Computed values

[r²SCAN] ScTaGe (P4/nmm): mean Bader basin volume V_Bader of Sc = 12.2 Å3, mean Bader basin volume V_Bader of Ta = 17.8 Å3, mean Bader basin volume V_Bader of Ge = 26.9 Å3
[r2SCAN+rVV10] C26H22N2O10S2 (P-1): mean Bader basin volume V_Bader of C = 10.0 Å3, mean Bader basin volume V_Bader of H = 5.1 Å3, mean Bader basin volume V_Bader of O = 17.7 Å3, mean Bader basin volume V_Bader of N = 13.4 Å3, mean Bader basin volume V_Bader of S = 5.1 Å3
[r²SCAN] ZrFeRhAl (#216): mean Bader basin volume V_Bader of Zr = 12.3 Å3, mean Bader basin volume V_Bader of Fe = 15.9 Å3, mean Bader basin volume V_Bader of Rh = 22.5 Å3, mean Bader basin volume V_Bader of Al = 8.3 Å3
[r2SCAN+rVV10] C21H16N2 (#2): mean Bader basin volume V_Bader of C = 10.6 Å3, mean Bader basin volume V_Bader of H = 6.4 Å3, mean Bader basin volume V_Bader of N = 18.2 Å3
[r²SCAN] HfZrCu6 (#148): mean Bader basin volume V_Bader of Hf = 14.1 Å3, mean Bader basin volume V_Bader of Zr = 13.9 Å3, mean Bader basin volume V_Bader of Cu = 14.2 Å3
[r2SCAN+rVV10] NaBi2USe6 (#146): mean Bader basin volume V_Bader of Na = 9.3 Å3, mean Bader basin volume V_Bader of Bi = 24.6 Å3, mean Bader basin volume V_Bader of U = 19.8 Å3, mean Bader basin volume V_Bader of Se = 35.9 Å3
[r2SCAN+rVV10] Pb2PaBr8 (C2/m): mean Bader basin volume V_Bader of Pb = 25.8 Å3, mean Bader basin volume V_Bader of Pa = 20.9 Å3, mean Bader basin volume V_Bader of Br = 38.6 Å3
[r2SCAN+rVV10] BaHg2Br6 (C2/c): mean Bader basin volume V_Bader of Ba = 27.7 Å3, mean Bader basin volume V_Bader of Hg = 25.1 Å3, mean Bader basin volume V_Bader of Br = 36.9 Å3
[r²SCAN] Ca2RhGa (#11): mean Bader basin volume V_Bader of Ca = 15.8 Å3, mean Bader basin volume V_Bader of Rh = 36.5 Å3, mean Bader basin volume V_Bader of Ga = 30.1 Å3
[r2SCAN+rVV10] C18H9Cl3FeI2 (P-1): mean Bader basin volume V_Bader of Fe = 10.1 Å3, mean Bader basin volume V_Bader of C = 10.3 Å3, mean Bader basin volume V_Bader of H = 6.6 Å3, mean Bader basin volume V_Bader of I = 43.9 Å3, mean Bader basin volume V_Bader of Cl = 29.6 Å3
[r²SCAN] Sr4Pt3Si (#25): mean Bader basin volume V_Bader of Sr = 20.8 Å3, mean Bader basin volume V_Bader of Pt = 36.1 Å3, mean Bader basin volume V_Bader of Si = 29.2 Å3
[r²SCAN] Sc5IrGa4 (#123): mean Bader basin volume V_Bader of Sc = 11.6 Å3, mean Bader basin volume V_Bader of Ir = 26.1 Å3, mean Bader basin volume V_Bader of Ga = 24.5 Å3